Within DFT (r2SCAN), an added O atom (bonded to 2 Hf at 1.95 to 2.03 Å and 1 Ti at 2.01 Å; 1.9 Å into the amorphous HfO2 from the electrode's outer plane) at interstitial O (1.9 Å into the amorphous HfO2 from the electrode's outer plane) in a stack of amorphous HfO2 between TiN(001) electrodes (remark: one small model of the interface; the stack has a lower, rebuilt form; includes a wider rearrangement of the stack; atoms move off their sites) is found to have a Bader partial charge q of oxygen (ground state) of -1.30 e and a screening charge (electrons gained) on the core-hole atom in bands within roughly 1 eV of E_F of -0.01.
A surface O atom (bonded to H and Si, and to Hf of the adsorbate; donating an H bond to O; 2.7 Å below the adsorbate-free surface's top heavy atom; one of 2 alike) beside intact adsorbed HfI4 on amorphous SiO2 with 2.1 OSiMe3 and 2.1 OH per nm² (coverage 0.69 per nm²) was studied in r²SCAN on r²SCAN+rVV10 geometries (remark: one small patch, and a learned potential made the glass; the surface is metastable, as it has a lower form), where its ground-state partial charge on O from Bader analysis equals -1.53 e, its Bader charge of O with the core hole (hole charge included) equals -0.92 e and its highest minus lowest initial-state O 1s core-level shift (CLS) among like atoms equals 0.05 eV.
A surface O atom (bonded to H and 2 La, and to Al of the adsorbate; 0.2 Å above the adsorbate-free surface's top heavy atom) beside the adsorbed product of the step O-AlCl2* + H2O → O-AlCl(OH)* + HCl (earlier: AlCl3 monomer binds at O-H and loses Cl as HCl) on hydroxylated hexagonal La2O3(0001), with 10.0 OH per nm² (coverage 0.83 per nm²) was studied in r²SCAN on r²SCAN+rVV10 geometries (remark: one of several forms of this termination; the surface is metastable, as it has a lower form; the product may have lower forms; a little less sure, as it converged slowly), where its Bader charge of O with the core hole (hole charge included) equals -0.88 e.
An O atom (in HO3; bonded to 2 O) of reacted O3 (turned into HO3 (with H from the slab, on Ge)) on 2×1-reconstructed Ge(100) slab with both atoms of every dimer singly H-terminated (areal coverage of 0.78 per square nanometer) was studied in r²SCAN on r²SCAN+rVV10 geometries (remark: other products may be lower; less sure, as electrons probably drifted into a level that the hole pulls down), where its Bader charge of O with the core hole (hole charge included) equals 0.01 e and its number of electrons gained by the adsorbate on core-hole formation from Bader analysis, which overestimates the charge transfer equals 0.46.
Within r²SCAN on r²SCAN+rVV10 geometries, an O atom (in Cl2OW; bonded to W, and to Rh of the surface) of reacted WOCl4 (split into Cl2OW (on Rh) and 2 × Cl (on Rh)) on bare Rh(111) surface (areal coverage of 1.01 per square nanometer) (remark: other products may be lower) is found to have a ground-state partial charge on O from Bader analysis of -0.87 e, a Bader charge of O with the core hole (hole charge included) of -0.62 e and a number of electrons gained by the adsorbate on core-hole formation from Bader analysis, which overestimates the charge transfer of 0.89.
Within r²SCAN on r²SCAN+rVV10 geometries, a surface O atom (bonded to Hf, and to W of the adsorbate; accepting an H bond from O; level with the adsorbate-free surface's top heavy atom) beside the adsorbed product of the step O-H* + W(NtBu)2(NMe2)2 → O-W(NtBu)2(NMe2)* + HNMe2 on hydroxylated monoclinic HfO2(-111) surface (2.3 terminal OH/nm², 2.3 bridging OH/nm²) (areal coverage of 0.76 per square nanometer) (remark: the product may have lower forms) is found to have a ground-state partial charge on O from Bader analysis of -1.16 e and a Bader charge of O with the core hole (hole charge included) of -0.73 e.
Within DFT (r2SCAN), F on O's site next to a vacancy of Hf in HfSiO4 (I41/amd) (charge -1, atom: O with 1 O at 1.49 Å and 1 Si at 1.70 Å, 1.9 Å from the defect) is found to have a ground-state q_Bader(O) of -0.79 e and a change in O Bader charge relative to the perfect crystal of 0.69 e.
Within DFT (r2SCAN), an O atom (bonded to 4 Hf at 2.08 to 2.30 Å; 3.8 Å from the defect's centre; 4.1 Å into the monoclinic HfO2(010) from the electrode's outer plane) at interstitial N (1.2 Å outside the electrode's outer plane) in a stack of monoclinic HfO2(010) between Pt(111) electrodes (remark: one small model of the interface) is found to have a Bader partial charge q of oxygen (ground state) of -1.37 e and a screening charge (electrons gained) on the core-hole atom in bands within roughly 1 eV of E_F of 0.00.
An O atom (bonded to H and C; donating an H bond to O) of intact adsorbed acetylacetone (enol) on wurtzite ZnO(10-10) bearing 11.9 F per nm² after fluorination (areal coverage of 0.75 per square nanometer) was studied in r²SCAN on r²SCAN+rVV10 geometries (remark: the surface is metastable, as it has a lower form; at best metastable, as a reacted form is lower; a bond of the surface opens), where its ground-state partial charge on O from Bader analysis equals -1.24 e, its Bader charge of O with the core hole (hole charge included) equals -0.77 e and its number of electrons gained by the adsorbate on core-hole formation from Bader analysis, which overestimates the charge transfer equals 0.13.
An aluminum–lanthanum defect pair (Al_{Zr}–La_{Hf}) in ZrHfO4 (Pc, monoclinic) (polar o-phase, (001) planes stacked Hf/Zr/Hf/Zr, q = -2) was studied in DFT (r2SCAN), where its Bader atomic charge at a single O site (distance to defect centre: 1.1 Å) equals -1.44 e, its Bader atomic charge at a single O site (distance to defect centre: 1.7 Å) equals -1.43 e, its Bader atomic charge at a single O site (distance to defect centre: 2.6 Å) equals -1.31 e, its Bader atomic charge at a single O site (distance to defect centre: 2.7 Å) equals -1.33 e, its Bader atomic charge at a single O site (distance to defect centre: 3.0 Å) equals -1.30 e and its O QTAIM charge (single atom, 3.1 Å from the defect centre, lower-valued of 2 site types there) equals -1.43 e.
Within r²SCAN on r²SCAN+rVV10 geometries, a surface O atom (bonded to 2 Ga, and to Si of the adsorbate; 0.2 Å above the adsorbate-free surface's top heavy atom) beside reacted SiMe2(NMe2)2 (split into C4H12NSi (on Ga and O) and C2H6N (on Ga)) on clean β-Ga2O3(010) surface (areal coverage of 0.73 per square nanometer) (remark: the surface is metastable, as it has a lower form; other products may be lower) is found to have a ground-state partial charge on O from Bader analysis of -1.47 e and a Bader charge of O with the core hole (hole charge included) of -0.88 e.
A surface O atom (bonded to 2 Al, and to Al of the adsorbate; level with the adsorbate-free surface's top heavy atom; one of 2 alike) beside the adsorbed product of the step O-H* + O-AlBr2* → (O)2AlBr* + HBr (earlier: AlBr3 monomer binds at O-H and loses Br as HBr) on hydroxyl-terminated α-Al2O3(0001) at a bridging OH coverage of 15.3 nm⁻² (areal coverage of 0.73 per square nanometer) was studied in r²SCAN on r²SCAN+rVV10 geometries (remark: the product may have lower forms), where its ground-state partial charge on O from Bader analysis equals -1.65 e and its Bader charge of O with the core hole (hole charge included) equals -0.93 e.
Within DFT (r2SCAN), a copper atom occupying a titanium lattice site (Cu_{Ti}) in rutile TiO2 (P4_2/mnm, tetragonal) (charge -3, atom: O with 2 Ti at 1.87 Å and 1 Cu at 2.01 Å, 2.0 Å from the defect) is found to have a ground-state q_Bader(O) of -1.10 e and a change in O Bader charge relative to the perfect crystal of 0.07 e.
Within r²SCAN on r²SCAN+rVV10 geometries, a surface O atom (bonded to H and Si, and to Ga of the adsorbate; donating an H bond to N; level with the adsorbate-free surface's top heavy atom) beside intact adsorbed GaEt3 on OH/NH-terminated β-Si3N4(0001) with 6.0 OH nm⁻² and 6.0 NH nm⁻² (areal coverage of 0.67 per square nanometer) (remark: the surface is metastable, as it has a lower form) is found to have a ground-state partial charge on O from Bader analysis of -1.50 e and a Bader charge of O with the core hole (hole charge included) of -0.92 e.
Within r²SCAN on r²SCAN+rVV10 geometries, an O atom (bonded to 2 Si of the surface; one of 2 alike) of reacted RuO4 (split into O2Ru (on Si) and 2 × O (on Si)) on 2×1-reconstructed Si(100) slab with both atoms of every dimer singly F-terminated (areal coverage of 0.85 per square nanometer) (remark: other products may be lower) is found to have a ground-state partial charge on O from Bader analysis of -1.61 e, a Bader charge of O with the core hole (hole charge included) of -0.93 e, a number of electrons gained by the adsorbate on core-hole formation from Bader analysis, which overestimates the charge transfer of 0.28 and a highest minus lowest initial-state O 1s core-level shift (CLS) among like atoms of 0.06 eV.
Within r²SCAN on r²SCAN+rVV10 geometries, a surface O atom (bonded to 2 Zr, and to Ti of the adsorbate; 0.1 Å above the adsorbate-free surface's top heavy atom) beside reacted Ti(OiPr)4 (split into C9H21O3Ti (on O and Zr) and C3H7O (on Zr)) on pristine monoclinic ZrO2(-111) (areal coverage of 0.56 per square nanometer) (remark: other products may be lower) is found to have a ground-state partial charge on O from Bader analysis of -1.21 e and a Bader charge of O with the core hole (hole charge included) of -0.77 e.
A surface O atom (bonded to H and Ta, and to Al of the adsorbate; 0.8 Å below the adsorbate-free surface's top heavy atom) beside the adsorbed product of the step O-H* + O-AlMeCl* → (O)2AlCl* + CH4 (earlier: AlMe2Cl monomer binds at O-H and loses Me as CH4) on amorphous Ta2O5 with 4.7 OH per nm² (coverage 0.79 per nm²) was studied in r²SCAN on r²SCAN+rVV10 geometries (remark: one small patch, and a learned potential made the glass; the surface is metastable, as it has a lower form; the product may have lower forms), where its ground-state partial charge on O from Bader analysis equals -1.40 e and its Bader charge of O with the core hole (hole charge included) equals -0.90 e.
Within DFT (r2SCAN), an O atom (bonded to 2 Al at 1.70 to 1.74 Å with an angle of 126°; 4.0 Å into the amorphous Al2O3 from the electrode's outer plane) in a stack of amorphous Al2O3 between TaN(001) electrodes (remark: one small model of the interface; the stack has a lower, rebuilt form) is found to have a Bader partial charge q of oxygen (ground state) of -1.70 e and a screening charge (electrons gained) on the core-hole atom in bands within roughly 1 eV of E_F of 0.01.
The oxygen interstitial (O_{i}) in AlTi2N (P6_3/mmc, hexagonal) (lowest-energy site, O coordinated by 3 Al and 2 Ti) was studied in DFT (r2SCAN), where its QTAIM atomic charge q(O) equals -1.78 e and its O Bader volume equals 11.8 Å^3.
Within r²SCAN on r²SCAN+rVV10 geometries, an O atom (bonded to O, and to Si of the surface) of intact adsorbed O2 on bare Si0.5Ge0.5(100), with buckled dimers (p(2×2)) (coverage 0.82 per nm²) (remark: one random arrangement of the alloy; at best metastable, as a reacted form is lower) is found to have a ground-state partial charge on O from Bader analysis of -0.83 e.
P on Ge's site next to Y on Ge's site in α-quartz GeO2 (P3121) (charge 0) was studied in DFT (r2SCAN), where its Bader atomic charge at a single O site (distance to defect centre: 4.7 Å) equals -1.26 e, its Bader atomic charge at a single Ge site (distance to defect centre: 4.7 Å) equals 2.54 e and its Bader atomic charge at a single O site (distance to defect centre: 5.0 Å) equals -1.26 e.
Within r²SCAN on r²SCAN+rVV10 geometries, a surface O atom (bonded to 3 In, and to Ga of the adsorbate; 0.4 Å below the adsorbate-free surface's top heavy atom) beside the adsorbed product of the step O-GaMe2* + H2O → O-GaMe(OH)* + CH4 (earlier: GaMe3 binds at O-H and loses Me as CH4) on bixbyite-phase In2O3(111) after hydroxylation, with 3.4 OH/nm² in bridging positions (areal coverage of 0.56 per square nanometer) (remark: the product may have lower forms) is found to have a ground-state partial charge on O from Bader analysis of -1.30 e and a Bader charge of O with the core hole (hole charge included) of -0.81 e.
An O atom (bonded to Mo; accepting an H bond from N; one of 2 alike) of intact adsorbed MoO2Cl2 on GaN(10-10) slab with each top Ga terminated by a single NH2 and each top N by a single H (areal coverage of 1.01 per square nanometer) was studied in r²SCAN on r²SCAN+rVV10 geometries (remark: less sure, as electrons probably drifted into a level that the hole pulls down), where its Bader charge of O with the core hole (hole charge included) equals -0.59 e and its number of electrons gained by the adsorbate on core-hole formation from Bader analysis, which overestimates the charge transfer equals 0.23.
Within r²SCAN on r²SCAN+rVV10 geometries, an O atom (in C6O5W; bonded to C; one of 5 alike) of reacted W(CO)6 (split into C6O5W (on Al) and O (on Al)) on bare Al(111) (coverage 0.91 per nm²) (remark: other products may be lower) is found to have a ground-state partial charge on O from Bader analysis of -1.16 e, a Bader charge of O with the core hole (hole charge included) of -0.74 e, a number of electrons gained by the adsorbate on core-hole formation from Bader analysis, which overestimates the charge transfer of 0.67 and a highest minus lowest initial-state O 1s core-level shift (CLS) among like atoms of 0.79 eV.
an additional O atom in a-Ti42C17N41 (in one cell, at the highest saddle of the easiest endless path, with nearby atoms Ti 1.80, N 2.20, Ti 2.22 Å away) was studied in DFT (r2SCAN) (remark: a learned potential made the glass), where its atoms-in-molecules (AIM) net charge on the O atom equals -1.12 e, its approximate partial volume of O equals 11.0 Å^3 and its largest displacement of any host atom (here N) equals 0.80 Å.
Within DFT (r2SCAN), Mg on Si's site next to interstitial O in 4H-SiC (P63mc) (4H polytype, charge -2, on the Si site with 4 C at 1.88 to 1.89 Å and the C site with 4 Si at 1.88 to 1.90 Å, atom: O with 1 C at 1.42 Å, 1 Si at 1.60 Å and 1 Mg at 1.89 Å, part of the defect) is found to have a ground-state q_Bader(O) of -1.46 e.
Within r²SCAN on r²SCAN+rVV10 geometries, an O atom (in CH3O3S, which has no bond to the surface; bonded to S; accepting an H bond from N; one of 3 alike) of reacted MeSO3H (split into CH3O3S (with no bond to the surface) and H (on N)) on TiN(111) with a complete NH monolayer at the would-be N positions (areal coverage of 1.08 per square nanometer) (remark: an idealized termination; other products may be lower) is found to have a ground-state partial charge on O from Bader analysis of -1.38 e.